Computed values

Calculations on one impact of a neutral 50 eV Ar atom on aminated monoclinic HfO2(001), with 3.8 bridging NH2 and 3.8 bridging OH per nm², after adding 3.8 HF per nm² (along the normal, straight-in line passing 0.12 Å from F (z = +0.3 Å) and 1.94 Å from Hf (z = −0.8 Å), z from the top, slab at 0 K) with RPBE on r²SCAN geometries (remark: not checked against measurements; one trajectory, not a mean) yield a net impact-induced energy change after slab relaxation, counting departed species at rest and taking the unimpacted slab plus free projectile as zero of 2.83 eV.

With r²SCAN+rVV10 on r²SCAN geometries, we obtain for one impact of a neutral 35 eV Ar atom on rearranged form of amorphous SiO2 with F (incident along the normal, aimed at a point 0.1 Å from the highest atom, which is F, on a line that passes 0.10 Å from F 0.8 Å above the top and 1.02 Å from Si 0.4 Å below the top, slab at 0 K) (remark: not checked against measurements; a longer run might end differently; the slab is thin for this impact; one trajectory, not a mean; a learned potential made the glass) a net impact-induced energy change after slab relaxation, counting departed species at rest and taking the unimpacted slab plus free projectile as zero of 4.67 eV.